Computed values

At the HSE06 level, the (010) surface of MgVO3 in Cmcm (20.3 Å film) shows a mean distance to the nearest neighbour of 1.812 Å, a distance between the film's outermost nuclei of 19.75 Å and a shortest distance between two atoms of 1.576 Å.
At the LDA level, RbAgH2Br4 in I222, orthorhombic (remark: doubtful: it includes the strain energy of another functional's geometry) shows a formation energy of -0.87 eV/atom.
According to SCAN+rVV10, Ag4ZnCdGe2Se6Te2 in Pm, monoclinic has a density of states within about 0.4 eV of the Fermi level of 0.270 states/eV per atom.
According to PBEsol, a Ti3AuAl2(110) slab in P4/mmm, tetragonal (d_slab = 6.0 Å) has a work function of 4.17 eV.
According to SevenNet-l3i5 (machine-learned potential), Cs2K2SnGeF12 in C2 has a shear modulus (Hill average) of 6.86 GPa, a Young's modulus (Hill average) of 18.03 GPa, a highest zone-centre vibration of the computed cell of 559.3 cm⁻¹, an energy of mixing from CsKSnF6 and CsKGeF6 in the P312 structure of 0.916 meV/atom, a Poisson's ratio (Hill average) of 0.314 and a longitudinal speed of sound in a polycrystal of 2.880 km/s.
At the rVV10 level, a P substitutional on Te (site 5 of 5) in La2Te5 in P21/m, monoclinic (site fraction 1/20) (remark: doubtful: it relaxed to a cell whose proportions differ from the given one's by over 8%) shows a substitution energy of 0.98 eV.
According to PBEsol, a Nb3Pd2(101) slab in I4/mmm, tetragonal (d_slab = 5.5 Å) has a work function of 4.40 eV.
At the HSE06 level, MgY3Pd2CuAl2 in Amm2, orthorhombic (remark: doubtful: it includes the strain energy of another functional's geometry) shows a formation energy of -0.76 eV/atom.
According to r2SCAN, a NaAlPo2(101) slab in I4/mcm, tetragonal (d_slab = 10.7 Å) has an ionization potential of 5.10 eV.
At the r²SCAN+rVV10 level, a Ni3InAl2(101) slab in P4/mmm, tetragonal (d_slab = 11.1 Å) shows a work function of 4.30 eV.
According to r2SCAN, SrRhNiGa2 in I-4m2, tetragonal has a density of states within about 0.4 eV of the Fermi level of 0.430 states/eV per atom.
According to HSEsol, Ti3IrCo2 in P-3m1, trigonal has a calculated band gap of 0.00 eV.
At the HSE06 level, a Ti3AgTe6(11-20) slab in R-3, rhombohedral (d_slab = 13.1 Å) shows a calculated band gap of 0.00 eV.
According to PBEsol, a TiPt7(100) slab in I4/mmm, tetragonal (d_slab = 3.9 Å) (remark: doubtful) has a density of states within about 0.2 eV of the Fermi level of 1.277 states/eV per atom.
At the r²SCAN+D3(BJ) level, a free-standing 2D crystal of TaW2S6 in Cm, monoclinic (1 layer thick) shows a cleavage energy of 0.49 J/m2.
At the r²SCAN+D3(BJ) level, W2S2SeTe in Cm shows a volume of 20.5 Å³/atom.
At the r²SCAN+rVV10 level, MgSc2Fe in P4/mmm, tetragonal shows a formation energy of -0.04 eV/atom.
At the SOGGA level, a neutral Mn antisite on the Ti site in TiMoMn4 in F-43m, cubic (supercell size: 24 atoms) shows a density of states within about 0.4 eV of the Fermi level of 1.362 states/eV per atom, a spin polarisation near the Fermi level of -6.52 %, a net spin moment of the cell of 0.827 μB and a largest spin moment on one atom of 2.440 μB.
According to HSE06, an ordered In0.5Al0.5S(010) slab in Ima2, orthorhombic (d_slab = 9.0 Å) has a mean distance to the nearest neighbour of 2.325 Å, a distance between the film's outermost nuclei of 7.450 Å and a shortest distance between two atoms of 2.166 Å.
According to PBEsol, a dicobalt diphosphate(010) slab in P21/c, monoclinic (d_slab = 14.5 Å) (remark: not the ground state) has an ionization potential of 5.59 eV.
At the HSE06 level, a MoAl(001) slab in Fd-3m, cubic (d_slab = 9.3 Å) shows a calculated band gap of 0.00 eV.
At the MACE-MPA-0 (machine-learned potential) level, a neutral Pt antisite on the Ag site (site 2 of 2) in PtPd5Ag4 in P4/mmm, tetragonal (40-site supercell, all Δμ = 0 relative to the elemental phases) shows a formation energy of 0.12 eV.
According to PBEsol, a neutral Ni vacancy (next to 4 Ni and 8 Pt) in NiPt in C2/m, monoclinic (supercell size: 32 atoms, chemical potential limit: Ni-rich) (remark: doubtful: it relaxed to a cell whose proportions differ from the given one's by over 8%) has a formation energy of 1.40 eV.
At the PET-MAD-S 1.6 (machine-learned potential) level, Sb substituting for Si in Zr5Si3N in P63/mcm (1 in 12) shows a substitution energy of 0.45 eV.